DFT results

r²SCAN+rVV10 run on amorphous tin-antimony-tellurium (9 at.% Sn, 23 at.% Sb and 68 at.% Te) (remark: a learned potential made the glass; this method failed its lab check; its conductivities tend to be low) finished: κAF at 600 K = 0.168 W/(m·K)
r²SCAN+rVV10 run on amorphous Si37Te63 (remark: a learned potential made the glass) finished: harmonic heat capacity at 100 K = 0.175 kJ/(kg K), harmonic heat capacity at 150 K = 0.209 kJ/(kg K), harmonic heat capacity at 200 K = 0.231 kJ/(kg K), harmonic heat capacity at 250 K = 0.244 kJ/(kg K), harmonic heat capacity at 300 K = 0.252 kJ/(kg K), harmonic heat capacity at 400 K = 0.261 kJ/(kg K)